Formula & Case & Method & Remark & Result \\
\hline
gaseous Y(OH)3 & - & PBE0-D3(BJ) & - & molecular dipole moment 0.03 D; highest occupied molecular orbital (HOMO) energy -8.00 eV; calculated HOMO–LUMO gap 6.66 eV; ZPVE 97.1 kJ mol⁻¹; standard entropy S° at 298 K 342 J/(mol K); harmonic frequency of the mode with the highest IR intensity 611 cm-1 \\
isolated neutral Cu–Ag atom pair & lowest electronic state found, positive if the Ag end is positive & scalar-relativistic r²SCAN & - & dipole moment function μ(R) at R = 1.3 Å -0.29 D; dipole moment function μ(R) at R = 1.4 Å -0.18 D; dipole moment function μ(R) at R = 1.5 Å -0.03 D; dipole moment function μ(R) at R = 1.6 Å 0.09 D; dipole moment function μ(R) at R = 1.8 Å 0.25 D; dipole moment function μ(R) at R = 2 Å 0.33 D \\
gaseous Ta(SiCl3)Cl4 & - & PBE0-D3(BJ) & - & molecular dipole moment 2.07 D; highest occupied molecular orbital (HOMO) energy -8.00 eV; calculated HOMO–LUMO gap 4.47 eV; ZPVE 30.3 kJ mol⁻¹; standard entropy S° at 298 K 517 J/(mol K); harmonic frequency of the mode with the highest IR intensity 577 cm-1 \\
gaseous RhH(SiH3)Cl(PF3)2 & - & ωB97X-D3(BJ) & - & electric dipole moment 3.08 D \\
gaseous Ti(SiHCl2)I3 & - & ωB97X-D3(BJ) & - & electric dipole moment 2.04 D \\
an isolated pair of neutral As and Ag atoms & lowest electronic state found, positive if the Ag end is positive & scalar-relativistic r²SCAN & - & dipole moment function μ(R) at R = 0.8 Å -1.19 D; dipole moment function μ(R) at R = 0.9 Å 0.50 D; dipole moment function μ(R) at R = 1 Å -0.65 D; dipole moment function μ(R) at R = 1.1 Å -0.05 D; dipole moment function μ(R) at R = 1.2 Å -0.54 D; dipole moment function μ(R) at R = 1.3 Å 0.04 D \\
gaseous SiMeI & name: iodo(methyl)silicon & ωB97M-V without VV10//ωB97X-D3(BJ) & - & electric dipole moment 1.90 D \\
isolated neutral Sb–I atom pair & lowest electronic state found, positive if the I end is positive & scalar-relativistic r²SCAN & - & dipole moment function μ(R) at R = 1.4 Å 1.96 D; dipole moment function μ(R) at R = 1.5 Å 2.01 D; dipole moment function μ(R) at R = 1.6 Å 2.00 D; dipole moment function μ(R) at R = 1.8 Å 1.81 D; dipole moment function μ(R) at R = 2 Å 1.37 D; dipole moment function μ(R) at R = 2.2 Å 0.72 D \\
gaseous MoO2Cl2(OMe2) & name: dichloro(dimethyl ether)dioxomolybdenum & ωB97M-V without VV10//ωB97X-D3(BJ) & - & electric dipole moment 4.46 D \\
gaseous SiHFCl2 & name: dichlorofluorosilane & ωB97M-V without VV10//ωB97X-D3(BJ) & - & electric dipole moment 1.03 D; static electronic polarizability (α$_{xx}$ + α$_{yy}$ + α$_{zz}$)/3 7.67 Å^3 \\
isolated neutral Al–Fe atom pair & lowest electronic state found, positive if the Fe end is positive & scalar-relativistic r²SCAN & - & dipole moment function μ(R) at R = 0.45 Å 1.11 D; dipole moment function μ(R) at R = 0.5 Å 0.54 D; dipole moment function μ(R) at R = 0.6 Å -0.10 D; dipole moment function μ(R) at R = 0.7 Å 0.92 D; dipole moment function μ(R) at R = 0.8 Å 1.06 D; dipole moment function μ(R) at R = 0.9 Å 1.97 D \\
gaseous InMe2(OiPr) & - & PBE0-D3(BJ) & - & molecular dipole moment 2.29 D; highest occupied molecular orbital (HOMO) energy -6.96 eV; calculated HOMO–LUMO gap 6.15 eV; ZPVE 441.5 kJ mol⁻¹; standard entropy S° at 298 K 463 J/(mol K); harmonic frequency of the mode with the highest IR intensity 1167 cm-1 \\
isolated neutral P–Ar atom pair & lowest electronic state found, positive if the Ar end is positive & scalar-relativistic r²SCAN & - & dipole moment function μ(R) at R = 1.6 Å 3.70 D; dipole moment function μ(R) at R = 1.8 Å 3.44 D; dipole moment function μ(R) at R = 2 Å 3.01 D; dipole moment function μ(R) at R = 2.2 Å 2.51 D; dipole moment function μ(R) at R = 2.4 Å 1.49 D; dipole moment function μ(R) at R = 2.6 Å 1.00 D \\
isolated neutral V–Ge atom pair & lowest electronic state found, positive if the Ge end is positive & scalar-relativistic r²SCAN & - & dipole moment function μ(R) at R = 2 Å -2.81 D; dipole moment function μ(R) at R = 2.2 Å -3.14 D \\
an isolated pair of neutral B and Bi atoms & lowest electronic state found, positive if the Bi end is positive & scalar-relativistic r²SCAN & - & dipole moment function μ(R) at R = 0.5 Å -2.46 D; dipole moment function μ(R) at R = 0.6 Å -1.04 D; dipole moment function μ(R) at R = 0.7 Å -0.34 D; dipole moment function μ(R) at R = 0.8 Å 0.26 D; dipole moment function μ(R) at R = 0.9 Å 0.81 D; dipole moment function μ(R) at R = 1 Å 1.20 D \\
gaseous Sc(acac)3 & from the crystal with space group Pbca, 8 formula units per primitive cell, hypothetical packing copied from the V analogue & rev-vdW-DF2 & - & electric dipole moment 0.01 D; lowest harmonic vibrational wavenumber 10 cm-1; Sc-O bond length (avg.) 2.100 Å \\
gaseous ScCp2Cl & - & PBE0-D3(BJ) & - & molecular dipole moment 3.43 D; highest occupied molecular orbital (HOMO) energy -6.55 eV; calculated HOMO–LUMO gap 4.78 eV; ZPVE 446.6 kJ mol⁻¹; standard entropy S° at 298 K 444 J/(mol K); harmonic frequency of the mode with the highest IR intensity 814 cm-1 \\
gaseous RhCl3 & - & PBE0-D3(BJ) & a ground state's spin is unsure & μ 1.58 D; highest occupied molecular orbital energy -8.13 eV; calculated HOMO-LUMO gap 3.37 eV; zero-point vibrational energy 9.2 kJ mol⁻¹; standard entropy S° at 298 K 338 J/(mol K) \\
gaseous BMe2(NiPr2) & - & PBE0-D3(BJ) & - & molecular dipole moment 1.33 D; highest occupied molecular orbital (HOMO) energy -6.82 eV; calculated HOMO–LUMO gap 6.60 eV; ZPVE 721.6 kJ mol⁻¹; standard entropy S° at 298 K 464 J/(mol K); harmonic frequency of the mode with the highest IR intensity 1361 cm-1 \\
isolated neutral Ar–In atom pair & lowest electronic state found, positive if the In end is positive & scalar-relativistic r²SCAN & - & dipole moment function μ(R) at R = 2 Å -3.88 D; dipole moment function μ(R) at R = 2.2 Å -3.14 D; dipole moment function μ(R) at R = 2.4 Å -2.44 D; dipole moment function μ(R) at R = 2.6 Å -1.83 D; dipole moment function μ(R) at R = 2.8 Å -1.34 D; dipole moment function μ(R) at R = 3 Å -0.96 D \\
gaseous MgEt(NH2) & name: amido(ethyl)magnesium & ωB97M-V without VV10//ωB97X-D3(BJ) & - & electric dipole moment 0.19 D \\
gaseous InHF2 & name: difluorohydridoindium & ωB97M-V without VV10//ωB97X-D3(BJ) & - & electric dipole moment 3.55 D \\
gaseous MnCl2 & name: manganese dichloride & ωB97M-V without VV10//ωB97X-D3(BJ) & - & electric dipole moment 0.00 D \\
gaseous V(NtBu)Cl3 & - & PBE0-D3(BJ) & - & molecular dipole moment 4.22 D; highest occupied molecular orbital (HOMO) energy -8.27 eV; calculated HOMO–LUMO gap 4.99 eV; ZPVE 344.6 kJ mol⁻¹; standard entropy S° at 298 K 463 J/(mol K); harmonic frequency of the mode with the highest IR intensity 1320 cm-1 \\
isolated neutral Be–La atom pair & lowest electronic state found, positive if the La end is positive & scalar-relativistic r²SCAN & - & dipole moment function μ(R) at R = 1.5 Å 5.39 D; dipole moment function μ(R) at R = 1.6 Å 5.56 D; dipole moment function μ(R) at R = 1.8 Å 3.74 D; dipole moment function μ(R) at R = 2 Å 5.58 D; dipole moment function μ(R) at R = 2.2 Å 4.41 D; dipole moment function μ(R) at R = 2.4 Å 3.09 D \\
isolated neutral Na–Cl atom pair & lowest electronic state found, positive if the Cl end is positive & scalar-relativistic r²SCAN & - & dipole moment function μ(R) at R = 0.125 Å 3.94 D; dipole moment function μ(R) at R = 0.15 Å 3.94 D; dipole moment function μ(R) at R = 0.2 Å 4.07 D; dipole moment function μ(R) at R = 0.25 Å 4.31 D; dipole moment function μ(R) at R = 0.3 Å 4.74 D; dipole moment function μ(R) at R = 0.35 Å -0.38 D \\
gaseous Rh(acac)(chd) & name: (acetylacetonato)(1,3-cyclohexadiene)rhodium & ωB97M-V without VV10//ωB97X-D3(BJ) & - & electric dipole moment 0.22 D \\
isolated neutral Cl–I atom pair & lowest electronic state found, positive if the I end is positive & scalar-relativistic r²SCAN & - & dipole moment function μ(R) at R = 0.6 Å -1.72 D; dipole moment function μ(R) at R = 0.7 Å 0.34 D; dipole moment function μ(R) at R = 0.8 Å 1.30 D; dipole moment function μ(R) at R = 0.9 Å 0.10 D; dipole moment function μ(R) at R = 1 Å -1.62 D; dipole moment function μ(R) at R = 1.1 Å -2.05 D \\
gaseous CrO2Cl(NH2) & name: amidochlorodioxochromium & ωB97M-V without VV10//ωB97X-D3(BJ) & - & electric dipole moment 3.80 D \\
gaseous Ga(tBu)2 & name: bis(tert-butyl)gallium & ωB97M-V without VV10//ωB97X-D3(BJ) & - & electric dipole moment 0.50 D \\
gaseous InH2(NMe2) & name: (dimethylamido)dihydridoindium & ωB97M-V without VV10//ωB97X-D3(BJ) & - & electric dipole moment 0.07 D \\
gaseous GaH2(OH) & name: dihydrido(hydroxo)gallium & ωB97M-V without VV10//ωB97X-D3(BJ) & - & electric dipole moment 1.52 D \\